Compound & System & Method & Remark & Elastic stiffness coefficient c44 (Voigt notation) [GPa] & Elastic stiffness coefficient c55 (Voigt notation) [GPa] & Elastic stiffness coefficient c66 (Voigt notation) [GPa] \\
\hline
holmium-doped Hf0.5Zr0.5O2 in the polar Pca2_1 phase, Ho on 12.5% of cation sites with compensating V_O on 3.12% of O sites & stress-free, one quasi-random Hf14Zr14Ho4O62 cell, single domain, axis 1 the long one and 3 along the polarization as counted from fluorite & HSE06 & not checked against measurements & 76 & 57 & 97 \\